Simulation summary

Crystal  Case  Theory  Remark  Result
a-InGaZnO$_{4}$ (low density, 5.53 g/cc)  O atom (neighbours Ga at 1.81 Å (which has 4 O), Zn at 1.92 Å (4 O), In at 2.17 Å (4 O); 3.32 Å from the defect) at an O vacancy (charge 0; the missing O was bonded to 2 In and 1 Ga; nearest metals In at 1.5 Å, Ga at 1.7 Å, In at 2.5 Å, Zn at 3.2 Å and In at 3.5 Å), 1 eV broadening, energies calibrated against the measured ZnO peak  LAK with a full core hole on r2SCAN geometries  not checked against measurements; a learned potential made the glass  O K-edge absorption cross section at the 1st of 3 peaks 1.10 Mb; O K-edge absorption cross section at the 2nd of 3 peaks 0.57 Mb; absolute height of the 3rd of 3 oxygen K-edge absorption peaks 0.53 Mb
amorphous InGaZnO_x (In/Ga/Zn molar ratio 2/2/1)  O atom (neighbours Ga at 1.87 Å (which has 4 O), Ga at 1.95 Å (5 O), In at 2.16 Å (5 O), Zn at 2.24 Å (6 O)), quenched structure 3, no defects, broadening of 1 eV, energy axis shifted so the ZnO peak matches experiment  r2SCAN with half a core hole  not checked against measurements; a learned potential made the glass  O K-edge absorption cross section at the 1st of 3 peaks 1.42 Mb; O K-edge absorption cross section at the 2nd of 3 peaks 0.90 Mb; absolute height of the 3rd of 3 oxygen K-edge absorption peaks 0.45 Mb
amorphous InGaZnO_x (In/Ga/Zn molar ratio 1/1/2)  O atom (neighbours Ga at 1.84 Å (which has 4 O), Zn at 2.06 Å (5 O), Zn at 2.08 Å (5 O), Zn at 2.15 Å (4 O)), quenched structure 3, no defects, broadening of 1 eV, energy axis shifted so the ZnO peak matches experiment  r2SCAN with a full core hole  not checked against measurements; a learned potential made the glass  O K-edge absorption cross section at the 1st of 2 peaks 1.14 Mb; O K-edge absorption cross section at the 2nd of 2 peaks 0.65 Mb
amorphous indium zinc oxide with an atomic In:Zn ratio of 1:1  O atom (neighbours In at 2.06 Å (which has 5 O), In at 2.14 Å (5 O), In at 2.19 Å (6 O); 3.16 Å from the defect) at an O vacancy (charge 0; the missing O was bonded to 3 In and 1 Zn; nearest metals In at 2.0 Å, In at 2.4 Å, Zn at 2.6 Å, In at 2.8 Å and Zn at 3.4 Å), 1 eV broadening, energies calibrated against the measured ZnO peak  LAK with a full core hole on r2SCAN geometries  not checked against measurements; a learned potential made the glass  O K-edge absorption cross section at the 1st of 3 peaks 0.92 Mb; O K-edge absorption cross section at the 2nd of 3 peaks 0.75 Mb; absolute height of the 3rd of 3 oxygen K-edge absorption peaks 0.39 Mb
Ga$_{2}$O$_{3}$ in the amorphous state  O atom (of a hydroxyl; neighbours Ga at 1.84 Å (which has 4 O), Ga at 1.87 Å (5 O); H at 1.006 Å; 1.01 Å from the defect) at interstitial H (charge +1; as a hydroxyl; nearest metals Ga at 2.3 Å, Ga at 2.4 Å, Ga at 2.4 Å, Ga at 2.8 Å and Ga at 3.0 Å), 1 eV broadening, energies calibrated against the measured ZnO peak  LAK with a full core hole on r2SCAN geometries  not checked against measurements; a learned potential made the glass  O K-edge absorption cross section at the 1st of 2 peaks 1.13 Mb; O K-edge absorption cross section at the 2nd of 2 peaks 1.25 Mb
amorphous InGaZnO_x (In/Ga/Zn molar ratio 1/3/6)  O atom (neighbours Ga at 1.89 Å (which has 5 O), Zn at 1.99 Å (4 O), In at 2.13 Å (6 O), In at 2.48 Å (6 O)), quenched structure 4, no defects, broadening of 1 eV, energy axis shifted so the ZnO peak matches experiment  LAK with a full core hole on r2SCAN geometries  not checked against measurements; a learned potential made the glass  O K-edge absorption cross section at the 1st of 3 peaks 0.88 Mb; O K-edge absorption cross section at the 2nd of 3 peaks 0.85 Mb; absolute height of the 3rd of 3 oxygen K-edge absorption peaks 0.77 Mb
amorphous InGaZnO_x (In/Ga/Zn molar ratio 1/3/2)  O atom (neighbours Ga at 1.84 Å (which has 4 O), Ga at 1.93 Å (5 O), Zn at 2.04 Å (5 O)), quenched structure 1, no defects, broadening of 1 eV, energy axis shifted so the ZnO peak matches experiment  r2SCAN with a full core hole  not checked against measurements; a learned potential made the glass  O K-edge absorption cross section at the 1st of 5 peaks 0.90 Mb; O K-edge absorption cross section at the 2nd of 5 peaks 0.87 Mb; absolute height of the 3rd of 5 oxygen K-edge absorption peaks 0.76 Mb; O K-edge absorption cross section at the 4th of 5 peaks 0.72 Mb; O K-edge absorption cross section at the 5th of 5 peaks 0.51 Mb
amorphous In2O3  O atom (of a hydroxyl; neighbours In at 2.17 Å (which has 6 O), In at 2.35 Å (6 O); H at 0.995 Å; 0.99 Å from the defect) at interstitial H (charge +1; as a hydroxyl; nearest metals In at 2.4 Å, In at 2.4 Å, In at 2.8 Å, In at 2.9 Å and In at 3.3 Å), 1 eV broadening, energy scale calibrated to ZnO's measured peak  LAK with a full core hole on r2SCAN geometries  not checked against measurements; a learned potential made the glass  O K-edge absorption cross section at the 1st of 4 peaks 0.83 Mb; O K-edge absorption cross section at the 2nd of 4 peaks 1.06 Mb; absolute height of the 3rd of 4 oxygen K-edge absorption peaks 1.07 Mb; O K-edge absorption cross section at the 4th of 4 peaks 0.40 Mb
amorphous In-Ga-Zn oxide (In:Ga:Zn = 2:1:1)  O atom (of a hydroxyl; neighbours Zn at 1.97 Å (which has 4 O), Zn at 2.02 Å (4 O), In at 2.24 Å (6 O); H at 1.006 Å; 1.01 Å from the defect) at interstitial H (charge +1; as a hydroxyl; nearest metals Zn at 2.2 Å, Ga at 2.4 Å, Zn at 2.4 Å, In at 2.6 Å and In at 2.8 Å), 1 eV broadening, energy scale calibrated to ZnO's measured peak  LAK with a full core hole on r2SCAN geometries  not checked against measurements; a learned potential made the glass  O K-edge XANES peak cross-section (only peak) 1.61 Mb
amorphous InGaZnO_x (In/Ga/Zn molar ratio 1/1/4)  O atom (neighbours Ga at 1.83 Å (which has 4 O), Zn at 1.98 Å (4 O), In at 2.14 Å (5 O)), quenched structure 3, no defects, broadening of 1 eV, energy axis shifted so the ZnO peak matches experiment  LAK with a full core hole on r2SCAN geometries  not checked against measurements; a learned potential made the glass  O K-edge absorption cross section at the 1st of 5 peaks 0.92 Mb; O K-edge absorption cross section at the 2nd of 5 peaks 0.98 Mb; absolute height of the 3rd of 5 oxygen K-edge absorption peaks 0.82 Mb; O K-edge absorption cross section at the 4th of 5 peaks 0.43 Mb; O K-edge absorption cross section at the 5th of 5 peaks 0.44 Mb
amorphous In-Ga-Zn oxide (In:Ga:Zn = 5:1:3)  O atom (neighbours Ga at 1.85 Å (which has 4 O), Zn at 1.97 Å (4 O), In at 2.24 Å (6 O), Zn at 2.47 Å (4 O)), defect-free, quenched sample 2, 1 eV broadening, energy scale calibrated to ZnO's measured peak  LAK with a full core hole on r2SCAN geometries  not checked against measurements; a learned potential made the glass  O K-edge absorption cross section at the 1st of 2 peaks 0.93 Mb; O K-edge absorption cross section at the 2nd of 2 peaks 0.98 Mb
amorphous InGaZnO_x (In/Ga/Zn molar ratio 10/1/1)  O atom (neighbours In at 2.04 Å (which has 5 O), In at 2.08 Å (6 O), In at 2.09 Å (5 O)), quenched structure 4, no defects, broadening of 1 eV, energy axis shifted so the ZnO peak matches experiment  r2SCAN with a full core hole  not checked against measurements; a learned potential made the glass  O K-edge absorption cross section at the 1st of 5 peaks 0.91 Mb; O K-edge absorption cross section at the 2nd of 5 peaks 0.59 Mb; absolute height of the 3rd of 5 oxygen K-edge absorption peaks 0.71 Mb; O K-edge absorption cross section at the 4th of 5 peaks 0.68 Mb; O K-edge absorption cross section at the 5th of 5 peaks 0.44 Mb
amorphous indium gallium oxide with an atomic In:Ga ratio of 1:1  O atom (of a hydroxyl; neighbours In at 2.13 Å (which has 6 O), In at 2.16 Å (5 O), Ga at 2.28 Å (6 O); H at 0.985 Å; 0.99 Å from the defect) at interstitial H (charge +1; as a hydroxyl; nearest metals In at 2.6 Å, Ga at 2.8 Å, In at 2.8 Å, Ga at 3.0 Å and Ga at 3.0 Å), 1 eV broadening, energies calibrated against the measured ZnO peak  r2SCAN with half a core hole  not checked against measurements; a learned potential made the glass  O K-edge absorption cross section at the 1st of 2 peaks 0.67 Mb; O K-edge absorption cross section at the 2nd of 2 peaks 1.52 Mb
amorphous indium gallium oxide with an atomic In:Ga ratio of 3:1  O atom (neighbours Ga at 1.84 Å (which has 4 O), Ga at 1.87 Å (5 O), In at 2.22 Å (6 O)), quenched structure 4, no defects, broadening of 1 eV, energy axis shifted so the ZnO peak matches experiment  r2SCAN with half a core hole  not checked against measurements; a learned potential made the glass  O K-edge absorption cross section at the 1st of 3 peaks 0.91 Mb; O K-edge absorption cross section at the 2nd of 3 peaks 1.16 Mb; absolute height of the 3rd of 3 oxygen K-edge absorption peaks 0.95 Mb
amorphous In-Ga-Zn oxide (In:Ga:Zn = 3:1:2)  O atom (neighbours Ga at 1.81 Å (which has 4 O), Zn at 1.87 Å (4 O), In at 2.27 Å (6 O)), defect-free, quenched sample 3, rearranged to a lower form, 1 eV broadening, energy scale calibrated to ZnO's measured peak  LAK with a full core hole on r2SCAN geometries  not checked against measurements; a learned potential made the glass  O K-edge absorption cross section at the 1st of 2 peaks 0.90 Mb; O K-edge absorption cross section at the 2nd of 2 peaks 0.50 Mb
amorphous indium zinc oxide with an atomic In:Zn ratio of 1:3  O atom (neighbours Zn at 2.07 Å (which has 4 O), In at 2.14 Å (6 O), In at 2.18 Å (6 O), In at 2.18 Å (6 O)), quenched structure 4, no defects, broadening of 1 eV, energy axis shifted so the ZnO peak matches experiment  r2SCAN with a full core hole  not checked against measurements; a learned potential made the glass  O K-edge absorption cross section at the 1st of 4 peaks 1.21 Mb; O K-edge absorption cross section at the 2nd of 4 peaks 0.82 Mb; absolute height of the 3rd of 4 oxygen K-edge absorption peaks 0.66 Mb; O K-edge absorption cross section at the 4th of 4 peaks 0.37 Mb
amorphous InGaZnO_x (In/Ga/Zn molar ratio 4/1/1)  O atom (neighbours In at 2.03 Å (which has 4 O), In at 2.14 Å (4 O), In at 2.17 Å (6 O); 2.0 Å from the defect) at an O vacancy (charge +2; the missing O was bonded to 4 In; nearest metals In at 2.2 Å, In at 2.2 Å, In at 2.7 Å, In at 3.4 Å and In at 3.7 Å), 1 eV broadening, energies calibrated against the measured ZnO peak  r2SCAN with a full core hole  not checked against measurements; a learned potential made the glass; includes a lasting rearrangement of the glass  O K-edge absorption cross section at the 1st of 2 peaks 1.16 Mb; O K-edge absorption cross section at the 2nd of 2 peaks 0.61 Mb
amorphous InGaZnO_x (In/Ga/Zn molar ratio 4/2/3)  O atom (neighbours Ga at 1.86 Å (which has 4 O), In at 2.10 Å (6 O), In at 2.11 Å (6 O)), defect-free, quenched sample 3, rearranged to a lower-energy structure, broadened by 1 eV, energy axis aligned to the experimental ZnO peak  r2SCAN with half a core hole  not checked against measurements; a learned potential made the glass  O K-edge absorption cross section at the 1st of 2 peaks 0.90 Mb; O K-edge absorption cross section at the 2nd of 2 peaks 1.14 Mb